DFT results

Formula & Space group & System & Method & Remark & Result \\
\hline
a-Si$_3$N$_4$ with an areal density of 4.3 per nm² for NH$_2$ and 4.3 per nm² for NH & - & reaction N-H* + Hf(MeCp)2Me(OMe) → N-Hf(MeCp)2Me* + MeOH (Hf(MeCp)2Me(OMe) = methoxo(methyl)bis(methylcyclopentadienyl)hafnium) at a full inhibitor layer of acetylacetone (enol) (bound by Hacac + NH2* → C5H7O2* + NH3; 3.4 per nm²), less one molecule per cell,, 1.16 nm² surface unit cell & rev-vdW-DF2//r2SCAN+rVV10 & not checked against measurements; a spectator ligand has slipped on or left its metal; its edge-sharing tetrahedra may be unusually reactive; one patch of a glass that a learned potential made; the slab has a lower form & ΔE, separated reactants → adsorbed products 2.49 eV \\
SiO$_2$-covered Si$_3$N$_4$ & - & N atom (bonded to 3 Si at 1.70 to 1.79 Å; 3.3 Å from the defect's centre; 3.7 Å into the amorphous Si3N4 from the interface) at an N vacancy (charge 0; spin moment 1 μB; 5.8 Å into the amorphous Si3N4 from the interface) in a stack & PBEsol ΔSCF on HSE06 geometries & atoms' shifts narrowly missed their lab check; one small model of the interface; the mean of any spin-split line; atoms move off their sites & E$_B$ − ⟨E$_B$⟩ for N 1s (average taken inside the amorphous Si$_3$N$_4$ without the defect) -0.29 eV \\
single Ge impurity atom in fluorosilicate glass (FSG) (SiOF) with 7% F & - & total cell charge +2, mean over cells of the lowest-energy site & DFT-r2SCAN & the glass is a bond-switching model & Bader charge on the Ge atom 1.47 e; total magnetic moment 0 μB \\
reduced-density amorphous InGaZnO$_4$ (ρ = 5.24 g cm⁻³) & - & O atom (bonded to 1 Ga and 2 Zn; 3.89 Å from the defect) at an O vacancy (charge 0; the missing O was bonded to 1 In and 3 Zn; nearest metals Zn at 1.8 Å, In at 1.9 Å, Zn at 2.3 Å and Zn at 2.7 Å) & DFT-r2SCAN & not checked against measurements; a learned potential made the glass; with the core hole its sign may differ & initial-state oxygen 1s core-electron binding energy minus its mean value in the film without defects -0.25 eV; initial-state oxygen 1s core-electron binding energy minus that of the same atom without the defect -0.01 eV \\
tetragonal ordered Ge$_{0.25}$Si$_{0.75}$ & P$\bar{4}$m2, no. 115 & Ge-site In, chemically ordered alloy & DD-RSH-CAM & may be too deep; this method missed its lab check & charge-state transition level (0/−) referenced to the VBM 0.18 eV; charge-state transition level (0/−) under the CBM 0.71 eV \\
wurtzite AlN with Mg on 16.7% of the cation sites and Ti on 16.7% of the cation sites & - & (0001) film at 0% biaxial strain, one quasi-random Al32Mg8Ti8N48 cell & DFT-PBEsol & not checked against measurements & static dielectric constant in the c-plane, strain-clamped 9.97; static dielectric constant parallel to c at constant strain, ε$_∥$^S 12.60 \\
Ge-Ge scission by H2O(l) (Ge model cluster: GeH(OH)$_2$-GeH$_3$) & - & direct pathway with no adduct intermediate, in pure water, 3 extra water molecules treated explicitly & r2SCAN-D4/SMD//B3LYP-D4 & this method missed its lab check; the change with temperature is unreliable; ωB97M-V's barriers for Ge and SiGe are far above those from measured etch rates & per-bond log10 TST rate (rate in s⁻¹) in water alone at T = 80 °C -8.2; per-bond log10 TST rate (rate in s⁻¹) in water alone at T = 160 °C -6.0 \\
t-HfO$_2$:Ba (P42/nmc) with 3.12% Ba on the cation sublattice and 1.56% charge-compensating V_O on the O sublattice & - & coherent with the (111) plane of the polar phase at +3% biaxial strain, in its own most stable orientation, one SQS supercell (Hf$_{31}$BaO$_{63}$) & DFT-r2SCAN & the same calculation in r2SCAN+rVV10 missed its lab check; the tetragonal cell is distorted, and is tetragonal only on average & energy difference from the polar Pca2_1 film, E − E$_{film}$(Pca2_1) 14.7 meV per formula unit \\